Simulation summary

With HSE06 hybrid DFT, we obtain for Zn substituting for Co (next to 2 Co and 10 Cu) in Co2PtCu5 [Cmmm] (1 in 8) (remark: doubtful) a total spin moment ms of the cell of 14.41 Bohr magnetons.

Calculations on Nb incorporated on the Mo sublattice (site 2 of 2) in TaMo2ReSe8 (tantalum molybdenum rhenium selenide) [Pmm2] (substituted fraction x = 1/4) with HSE06 hybrid DFT yield a total spin moment ms of the cell of 1.131 Bohr magnetons and a largest local spin magnetic moment μ_spin of 0.239 Bohr magnetons.